First-principles data

formula & case & theory & remark & result \\
\hline
N$_2$H$_4$* → 2 NH$_2$* on I-precovered Mo(110) (6.2 I/nm²) & lateral cell area: 1.12 nm² & harmonic transition-state theory on r2SCAN+rVV10//rev-vdW-DF2 & the same calculation in rev-vdW-DF2 missed its lab check on clean surfaces' barriers; only an estimate, as no saddle converged & log10(k$_1$/s⁻¹), forward step, T = 200 °C 5.4; log10(k$_1$/s⁻¹), forward step, T = 300 °C 6.9; log10(k$_1$/s⁻¹), forward step, T = 400 °C 7.9; log10 of the reverse rate coefficient in s⁻¹ per surface site at 300 °C, for unit coverages of the reacting species -16.1 \\
reaction Mo(C$_6$H$_6$)$_2$* → Mo(C$_6$H$_6$)* + C$_6$H$_6$* on Si-terminated tetragonal MoSi$_2$(112) precovered with 15.7 Si per nm² & lateral cell area: 1.65 nm² & harmonic transition-state theory on RPBE//rev-vdW-DF2 & the search may have missed a lower arrangement of the layer; the layer is metastable; the path may rise further; only an estimate, as no saddle converged; may be too fast, as any rise to the separated fragments isn't counted & log10(k$_1$/s⁻¹), forward step, T = 200 °C 3.6; log10(k$_1$/s⁻¹), forward step, T = 300 °C 5.0; log10(k$_1$/s⁻¹), forward step, T = 400 °C 6.0; log10 γ at 300 °C, γ = reaction probability per gas-surface collision -11.3 \\
NH$_3$* → NH$_2$* + H* on Rh(211) at a MeCp precoverage of 1.7 nm⁻² & lateral cell area: 1.78 nm² & harmonic transition-state theory on r2SCAN+rVV10//rev-vdW-DF2 & the same calculation in rev-vdW-DF2 missed its lab check on clean surfaces' barriers; the layer has a lower arrangement that the search missed; the slab's lower magnetic state isn't used & log10(k$_1$/s⁻¹), forward step, T = 200 °C 3.7; log10(k$_1$/s⁻¹), forward step, T = 300 °C 5.2; log10(k$_1$/s⁻¹), forward step, T = 400 °C 6.2; log10 of the reverse rate coefficient in s⁻¹ per surface site at 300 °C, for unit coverages of the reacting species -0.5 \\
reaction Ru(dmpd)2* + O* → Ru(dmpd)* + CH3C(CH2)CHC(CH3)CH2O* on Ru(10-11) & dmpd: 2,4-dimethylpentadienyl & harmonic transition-state theory on r2SCAN+rVV10//rev-vdW-DF2 & the same calculation in rev-vdW-DF2 missed its lab check on barriers; the path may rise further; a lower path, on which other bonds change too, may exist; only an estimate, as no saddle converged & log10 of the forward rate constant in s⁻¹ at 200 °C, per site at unit coverages 6.8; log10 of the forward rate constant in s⁻¹ at 300 °C, per site at unit coverages 7.8; log10 of the forward rate constant in s⁻¹ at 400 °C, per site at unit coverages 8.5; log10 of the reverse rate coefficient in s⁻¹ per surface site at 300 °C, for unit coverages of the reacting species -18.0 \\
the reaction Al(C2H5)3* → Al(C2H5)2* + C2H5* on Al-terminated RuAl(100) precovered with 5.6 Cl per nm² & 1.07 nm² cell & harmonic transition-state theory on rev-vdW-DF2 & this method missed its lab check on clean surfaces' barriers; the search may have missed a lower arrangement of the layer; may be too fast, as any rise to the separated fragments isn't counted & log10(k$_1$/s⁻¹), forward step, T = 200 °C 10.2; log10(k$_1$/s⁻¹), forward step, T = 300 °C 10.7; log10(k$_1$/s⁻¹), forward step, T = 400 °C 11.1 \\
reaction Ir(C2H4)2(Cp)* → Ir(C2H4)2* + (Cp)* on Ir(100) & - & harmonic transition-state theory on optB88-vdW//rev-vdW-DF2 & the same calculation in rev-vdW-DF2 missed its lab check on barriers; DFT didn't follow the whole path & log10(k$_1$/s⁻¹), forward step, T = 200 °C 10.4; log10(k$_1$/s⁻¹), forward step, T = 300 °C 10.7; log10(k$_1$/s⁻¹), forward step, T = 400 °C 10.9; log10 γ at 300 °C, γ = reaction probability per gas-surface collision 0.0 \\